transition-state theory on rev-vdW-DF2//r2SCAN+rVV10 run on amorphous SiO2 with 4.1 OH per 100 Å² of surface, reaction O-H* + HfCp(OMe)3 → O-Hf(C5H5)(OMe)2* + MeOH (HfCp(OMe)3 = (cyclopentadienyl)trimethoxohafnium), 1.45 nm² cell, gas at 10 Pa (remark: this method missed its lab check on sticking probabilities; one patch of a glass that a learned potential made; the slab has a lower form) finished: log10 of the net turnover frequency in s⁻¹ at 150 °C, neglecting competing reactions = 4.1, log10 of the net turnover frequency in s⁻¹ at 250 °C, neglecting competing reactions = 3.8, log10 of the net turnover frequency in s⁻¹ at 350 °C, neglecting competing reactions = 2.5, log10 of the net turnover frequency in s⁻¹ at 450 °C, neglecting competing reactions = 1.4
transition-state theory on rev-vdW-DF2//r2SCAN+rVV10 run on clean ruthenium (0001) surface, reaction Hf(OiPr)4 → Hf(OiPr)3* + OiPr* (Hf(OiPr)4 = tetraisopropoxohafnium), 1.57 nm² cell, gas at 10 Pa (remark: this method missed its lab check on sticking probabilities; the product can fall back, so it assumes a further step that takes 1 s; the saddle may be that of another motion) finished: log10 of the net turnover frequency in s⁻¹ at 150 °C, neglecting competing reactions = 0.5, log10 of the net turnover frequency in s⁻¹ at 250 °C, neglecting competing reactions = 0.6, log10 of the net turnover frequency in s⁻¹ at 350 °C, neglecting competing reactions = 0.8, log10 of the net turnover frequency in s⁻¹ at 450 °C, neglecting competing reactions = 0.8
transition-state theory on optB88-vdW//r2SCAN+rVV10 run on clean tungsten (110) surface, reaction Hf(OtBu)4 → C16H35HfO4* + H* (by C-H scission; Hf(OtBu)4 = tetrakis(tert-butoxo)hafnium) at a full inhibitor layer of acetic acid (bound by AcOH → C2H3O2* + ½ H2; 7.4 per nm²), less one molecule per cell,, 1.48 nm² cell, gas at 10 Pa (remark: not checked against measurements; a higher saddle may lie on the way; assumes that the H is carried off; with estimated vibrations) finished: log10 of the net turnover frequency in s⁻¹ at 150 °C, neglecting competing reactions = -35.1, log10 of the net turnover frequency in s⁻¹ at 250 °C, neglecting competing reactions = -29.9, log10 of the net turnover frequency in s⁻¹ at 350 °C, neglecting competing reactions = -26.1
transition-state theory on optB88-vdW//r2SCAN+rVV10 run on amorphous Si3N4 with 4.3 NH2 and 4.3 NH per nm², reaction C5HF6O2* + H2O → Hhfac + OH* at a full inhibitor layer of hexafluoroacetylacetone (enol) (bound by Hhfac + NH2* → C5HO2F6* + NH3; 1.7 per nm²), 1.16 nm² cell, gas at 10 Pa (remark: r2SCAN+rVV10 missed its lab check on layers' densities and losses; its edge-sharing tetrahedra may be unusually reactive; one patch of a glass that a learned potential made; the slab has a lower form) finished: log10 of the net turnover frequency in s⁻¹ at 150 °C, neglecting competing reactions = -10.3, log10 of the net turnover frequency in s⁻¹ at 250 °C, neglecting competing reactions = -8.3, log10 of the net turnover frequency in s⁻¹ at 350 °C, neglecting competing reactions = -7.0, log10 of the net turnover frequency in s⁻¹ at 450 °C, neglecting competing reactions = -6.1